According to ωB97M-V//ωB97X-D3(BJ), the electron-induced dipolar dissociation of gaseous SbHBr2 into H⁻ and SbBr2⁺ (remark: not checked against measurements) has a thermodynamic threshold energy at 0 K of 9.93 eV.
At the PBE0-D3(BJ)//ωB97X-D3(BJ) level, the gas-phase dissociative electron attachment e⁻ + VCl3(NMe2) → VCl2(NMe2)⁻ + Cl (remark: not checked against measurements) shows a thermodynamic threshold energy at 0 K of 1.59 eV.
At the B2GP-PLYP-D3(BJ)//ωB97X-D3(BJ) level, the gas-phase dissociative electron attachment e⁻ + Se(OH)(OiPr) → Se(OH) + OiPr⁻ (remark: not checked against measurements) shows a thermodynamic threshold energy at 0 K of 0.74 eV.
At the ωB97M-V//ωB97X-D3(BJ) level, TaCl3⁺ formation from gas-phase TaCl3I (e⁻ + TaCl3I → TaCl3⁺ + I + 2e⁻) (remark: not checked against measurements) shows a thermodynamic threshold energy at 0 K of 10.43 eV.
According to PBE0-D3(BJ)//ωB97X-D3(BJ), the gas-phase dissociative electron attachment e⁻ + tBu-dad → (CH3)3CNCHCNC(CH3)3⁻ + H (parent molecule: 1,4-di-tert-butyl-1,4-diazabutadiene) (remark: not checked against measurements) has a thermodynamic threshold energy at 0 K of 2.87 eV.
At the PBE0-D3(BJ)//ωB97X-D3(BJ) level, the gas-phase dissociative ionization e⁻ + Si(OMe)3(OPh) → Si(OMe)3 + OPh⁺ + 2 e⁻ (remark: not checked against measurements) shows a thermodynamic threshold energy at 0 K of 13.05 eV.
According to PBE0-D3(BJ)//ωB97X-D3(BJ), the gas-phase DEA channel GeH2(CH=CH2) + e⁻ → C2H3⁻ + GeH2 (remark: not checked against measurements) has a thermodynamic threshold energy at 0 K of 2.10 eV.
According to B2GP-PLYP-D3(BJ)//ωB97X-D3(BJ), the gas-phase dissociative ionization e⁻ + CoClBr2 → CoBr2⁺ + Cl + 2 e⁻ (remark: not checked against measurements; a ground state's spin is unsure) has a thermodynamic threshold energy at 0 K of 11.83 eV.
At the B2GP-PLYP-D3(BJ)//ωB97X-D3(BJ) level, the reaction PFCl(g) + e⁻ → PF(g) + Cl⁻(g) (remark: not checked against measurements) shows a thermodynamic threshold energy at 0 K of -0.09 eV.
At the PBE0-D3(BJ)//ωB97X-D3(BJ) level, the gas-phase dissociative electron attachment e⁻ + Hf(MeCp)2 → Hf(MeCp)⁻ + MeCp (remark: not checked against measurements; a ground state's spin is unsure) shows a thermodynamic threshold energy at 0 K of 4.10 eV.
At the CCSD(T)//ωB97X-D3(BJ) level, the electron-induced dipolar dissociation of gaseous SiCl2BrI into Cl⁻ and SiClBrI⁺ (remark: not checked against measurements) shows a thermodynamic threshold energy at 0 K of 8.45 eV.
According to r2SCAN-D4//ωB97X-D3(BJ), the GeH + F⁺ + 2e⁻ channel in the electron ionization of gas-phase GeHF (remark: not checked against measurements) has a thermodynamic threshold energy at 0 K of 22.80 eV.
According to CCSD(T)//ωB97X-D3(BJ), the gas-phase dissociative ionization e⁻ + SiClBrI → SiClI + Br⁺ + 2 e⁻ (remark: not checked against measurements) has a thermodynamic threshold energy at 0 K of 13.82 eV.
At the PBE0-D3(BJ)//ωB97X-D3(BJ) level, the SnBrI + I⁺ + 2e⁻ channel in the electron ionization of gas-phase SnBrI2 (remark: not checked against measurements) shows a thermodynamic threshold energy at 0 K of 11.44 eV.
At the ωB97M-V//ωB97X-D3(BJ) level, the gas-phase ion-pair formation e⁻ + AsH2(SiMe3) → AsH2⁻ + SiMe3⁺ + e⁻ (remark: not checked against measurements) shows a thermodynamic threshold energy at 0 K of 7.85 eV.
At the B2GP-PLYP-D3(BJ)//ωB97X-D3(BJ) level, the gas-phase dissociative ionization e⁻ + BH2(NCO) → BH(NCO) + H⁺ + 2 e⁻ (remark: not checked against measurements) shows a thermodynamic threshold energy at 0 K of 17.87 eV.